Computed values

AcZn2PN4 (I-42m), neutral V_N center, 32-atom cell, from the pure elements | N12 (remark: doubtful: it includes the strain energy of another functional's geometry) | defect formation energy: 3.10 eV
In5Al3As8 (Pm), neutral As vacancy (site 8 of 8), 32-atom cell, from the pure elements | DFT-PBEsol | defect formation energy: 2.74 eV